Formula & Functional & Remark & Adatom adsorption energy E$_{ads}$ (gas-phase atom as zero, negative if bound) [eV] \\
\hline
W/Au(111) (single adatom, 1.5% biaxial tensile strain) & DFT-PBEsol & the same calculation in r2SCAN+rVV10 missed its lab check on metal adatoms; the adatom is metastable, as it's lower once it enters or rearranges the surface & -3.837 \\
a single Cu adatom on Ag(111) under 3% of biaxial compression & DFT-PBEsol & the same calculation in r2SCAN+rVV10 missed its lab check on metal adatoms & -2.612 \\
Mn/W(110) (single adatom, 3% biaxial compression) & RPBE & the same calculation in r2SCAN+rVV10 missed its lab check on metal adatoms & -3.040 \\
single Mo_ad on Mo-substituted Cu(111) (top-layer Mo atomic fraction 0.25) & RPBE & the same calculation in r2SCAN+rVV10 missed its lab check on metal adatoms; functionals disagree on its spin; the added element's arrangement is assumed & -3.854 \\
V/Pd(111) (single adatom) & RPBE & the same calculation in r2SCAN+rVV10 missed its lab check on metal adatoms; functionals disagree on its spin; the slab's magnetism may be an artefact & -4.203 \\
one tungsten adatom on a 1×1 commensurate copper overlayer two atomic layers thick on Ir(111) & RPBE & the same calculation in r2SCAN+rVV10 missed its lab check on metal adatoms; the adatom is metastable, as it's lower once it enters or rearranges the surface; it's partly embedded in the top layer; functionals disagree on its spin; the added element's arrangement is assumed & -2.916 \\
Mo/Ti(0001) (single adatom, 3% biaxial tensile strain) & RPBE & the same calculation in r2SCAN+rVV10 missed its lab check on metal adatoms; functionals disagree on its spin & -4.148 \\
Ga adatom on bare InAs(110) & rev-vdW-DF2 & the same calculation in r2SCAN+rVV10 missed its lab check on metal adatoms & -1.948 \\
a single Cu adatom on one layer of pseudomorphic Cu on Pt(111) & RPBE & the same calculation in r2SCAN+rVV10 missed its lab check on metal adatoms; the added element's arrangement is assumed & -2.428 \\
a single Zn adatom on bare GaAs(110) & HSE06+D3(BJ)//r2SCAN+rVV10 & the same calculation in r2SCAN+rVV10 missed its lab check on metal adatoms & -0.983 \\
a single Ni adatom on Ru(0001) under 3% of biaxial compression & DFT-PBEsol & the same calculation in r2SCAN+rVV10 missed its lab check on metal adatoms & -4.630 \\
single Mg adatom on TiN(111) with 1 ML of O occupying the sites of the next N layer & r2SCAN+rVV10 & this method missed its lab check on metal adatoms; an idealized termination & -2.765 \\
isolated Co adatom on Co(0001) with 0.25 ML of Cr substituted into the surface layer & RPBE & the same calculation in r2SCAN+rVV10 missed its lab check on metal adatoms; the added element's arrangement is assumed & -3.550 \\
a single Ir adatom on monolayer 1T-ZrS2 & r2SCAN+rVV10 & this method missed its lab check on metal adatoms & -5.263 \\
lone Sb ad-atom on Al(110) & r2SCAN+rVV10 & not checked against measurements & -3.723 \\
Ti adatom on monolayer MoS$_2$, biaxial tensile strain ε = 3%, single-adatom limit & rev-vdW-DF2 & the same calculation in r2SCAN+rVV10 missed its lab check on metal adatoms; functionals disagree on its spin & -3.174 \\